Compound; Case; Theory; Remark; Result
bare Ru(0001); "reaction [C6H5N]H* + NiCp2 → [C6H5N]Ni(C5H5)* + CpH (NiCp2 = bis(cyclopentadienyl)nickel) at a full inhibitor layer of aniline (bound by aniline → C6H6N* + ½ H2; 1.9 per nm²), less one molecule per cell,, 1.57 nm² cell"; optB88-vdW//r2SCAN+rVV10; "not checked against measurements; a spectator ligand has slipped on or left its metal"; ΔE_rxn (separated reactants → adsorbed products) -1.39 eV
clean TiN (100) facet; "reaction InMe3 → InMe2* + Me* (InMe3 = trimethylindium) at a full inhibitor layer of aniline (bound by aniline → C6H6N* + ½ H2; 4.5 per nm²), less one molecule per cell,, 1.78 nm² surface unit cell"; rev-vdW-DF2//r2SCAN+rVV10; not checked against measurements; ΔE_rxn (separated reactants → adsorbed products) 0.03 eV
chlorinated monoclinic HfO2(-111), with 2.3 terminal Cl and 6.9 bridging Cl per nm²; reaction Cl* + aniline → NHPh* + HCl, 1.31 nm² cell; rev-vdW-DF2//r2SCAN+rVV10; "not checked against measurements; includes the strain of a crowded layer"; "ΔE_rxn (separated reactants → adsorbed products) 0.61 eV; reaction energy including product desorption, relative to the separated reactants 0.81 eV; reaction energy for desorption of the gaseous product 0.20 eV"
Cu(111) (clean surface); "reaction C2H5S2* → C2H4S + SH* at a full inhibitor layer of 1,2-ethanedithiol (bound by ethanedithiol → C2H5S2* + ½ H2; 6.1 per nm²), 1.48 nm² surface unit cell"; optB88-vdW//r2SCAN+rVV10; r2SCAN+rVV10 missed its lab check on layers' densities and losses; "ΔE_rxn to the adsorbed products 0.93 eV; reaction energy after desorption of the gaseous product 1.52 eV; reaction energy for desorption of the gaseous product 0.59 eV"
bare W(110); "reaction Hf(NMe2)4 → Hf(NMe2)3* + NMe2* (Hf(NMe2)4 = tetrakis(dimethylamido)hafnium) at a full inhibitor layer of diethyl disulfide (bound by Et2S2 → 2 C2H5S*; 2.7 per nm²), 1.48 nm² cell"; rev-vdW-DF2//r2SCAN+rVV10; "not checked against measurements; a product has no bond to the surface, and might desorb; includes a rearrangement of the surface; the inhibitors move aside, over an unknown barrier"; ΔE_rxn (separated reactants → adsorbed products) 0.25 eV
alpha-cristobalite SiO2(101) with 4.9 surface OCH3 sites/nm²; reaction Mo(CO)6 → Mo(CO)5* + CO, 1.63 nm² surface unit cell; r2SCAN+rVV10; not checked against measurements; "ΔE_rxn (separated reactants → adsorbed products) 0.56 eV; reaction energy including product desorption, relative to the separated reactants 0.66 eV; reaction energy for desorption of the gaseous product 0.11 eV"
a-MoO3 with 4.1 OH/nm² (Mo native oxide model); reaction Mo(MeCp)(CO)2(NO) → Mo(MeCp)(CO)(NO)* + CO (Mo(MeCp)(CO)2(NO) = dicarbonyl(methylcyclopentadienyl)(nitrosyl)molybdenum), 1.46 nm² surface unit cell; rev-vdW-DF2//r2SCAN+rVV10; "not checked against measurements; one patch of a glass that a learned potential made; other bonds change too"; reaction energy including product desorption, relative to the separated reactants 0.31 eV
O-precovered Mo(110) (θ = 0.5 ML, threefold hollows, 2×1 structure); "reaction Hf(NMe2)4 → C8H23HfN4* + H* (by C-H scission, on the surface's metal atoms; Hf(NMe2)4 = tetrakis(dimethylamido)hafnium) at a full inhibitor layer of (dimethylamino)trimethylsilane (bound by SiMe3(NMe2) → SiC3H9* + C2H6N*; 1.1 per nm²), 1.82 nm² surface unit cell"; rev-vdW-DF2//r2SCAN+rVV10; "not checked against measurements; no path to this product was searched; the inhibitors move aside, over an unknown barrier"; ΔE_rxn (separated reactants → adsorbed products) -1.38 eV